Within r2SCAN, Zr₂SrBaO₆ (No. 38) (uniaxial strain ε = +2.4% along [001]) is found to have a hole effective mass m_h* harmonically averaged over directions of 1.414 mₑ, a strain energy of 5.264 meV/atom and a uniaxial stress (+ tensile, − compressive) of 4.758 GPa.